First-principles data

r2SCAN meta-GGA predicts that TiVIn2 (space group P4/mmm) has an elastic shear modulus of 51.2 GPa, an E-modulus of 130 GPa, a Poisson's coefficient ν of 0.27, a ρ of 7.24 g/cc, an incompressibility K of 91.9 GPa and an A^U of 1.8.